DFT results

monoclinic AlGaO3 (C2/m), Ti-for-Ga substitution (TiGa), Ti doping level: 16.7% | PBEsol | lattice parameter along the a axis: 12.13 Å | cell length b: 3.020 Å | unit-cell parameter c: 5.729 Å | ⟨d⟩ from the doped site to its 6 NNs: 2.044 Å | ΔV/V (per-atom volumes): 1.059 %
cubic AlSc3N4 (Pm-3m), neutral missing N atom (VN) (next to 2 Al and 4 Sc), 32 atoms per supercell | PBEsol | mean outward displacement of first-shell atoms from the defect site: 0.071 Å | maximum displacement of a host atom from its unrelaxed position: 0.126 Å